DFT results

Formula	Case	Functional	Remark	Result
amorphous InGaZnO4 (cooled at 270 K/ps)	24 Zn atoms, defect-free, quenched sample 2	DFT (r2SCAN)	such values missed their lab check; a learned potential made the glass	site-averaged absolute value of C_Q for ⁶⁷Zn (all Zn sites) 26.1 MHz; mean zinc-67 quadrupolar coupling magnitude C_Q for the 19 atoms with 4 oxygen nearest neighbours 24.2 MHz; mean zinc-67 quadrupolar coupling magnitude C_Q for the 3 atoms with 5 oxygen nearest neighbours 21.8 MHz
an isolated pair of neutral Li and Si atoms	lowest electronic state found, relative to the separate atoms	scalar-relativistic ωB97M-V	not checked against measurements	interaction potential at an internuclear distance of 2 Å -1.274 eV
Σ83 (735)[11-2] symmetric tilt grain boundary in bcc Mo	-	DFT (r2SCAN)	not checked against measurements; the work of separation may be too high; may not be converged	W_sep (work of separation) 4.44 J m-2
Si(100)-(2×1), with one H on each dimer atom	gain peak (mostly the Si-H stretch of SiH bonded to Ru and three Si) in the infrared difference spectrum (after less before, reacting groups only, field normal to the surface, 20 cm-1 line width) of the step Si-H* + RuCp2 → Si-Ru(C5H5)* + CpH, 1.2 nm² cell	r2SCAN+rVV10	not checked against measurements; this method's intensities are noisy on Si and Ge, and weak ones by twofold or more; the product may have lower forms	infrared intensity per cell of a single line as high as the gain peak 13 km/mol